Computed values

- α-cristobalite SiO2(101) with 4.9 Q3 silanols (single Si-OH) per nm², reaction O-VO(OiPr)2* + O → O-VO(OiPr)(OCMe2)* + OH (hydrogen abstraction by a radical; following O-H* + VO(OiPr)3 → O-VO(OiPr)2* + iPrOH; the grafted V is bonded to one O of the surface), 1.63 nm² slab cell: rev-vdW-DF2//r2SCAN+rVV10 (remark: not checked against measurements) reaction energy from separated reactants to separated products -1.15 eV
- reaction Mo(N(CH3)2)4* → Mo(CH3NCH2)(N(CH3)2)3* + H* on Si-terminated Mo5Si3(110): optB88-vdW//rev-vdW-DF2 (remark: this method puts whole depositions too far uphill) ΔrE for separately adsorbed species -0.29 eV
- cyclo[CCCH2CH2CH(O)CCH2CH]* → cyclo[CCCH2CH2CH(O)CCHCH]* + H* on Ir(100): optB88-vdW//rev-vdW-DF2 (remark: not checked against measurements) ΔrE for separately adsorbed species -0.07 eV
- elementary step CH3CH2I* → CH3CHI* + H* on the Rh(111) surface precovered by 2.5 Me-amd nm⁻², 1.57 nm² cell, Me-amd: N,N'-dimethylacetamidinate: rev-vdW-DF2 (remark: not checked against measurements) ΔrE for separately adsorbed species 0.56 eV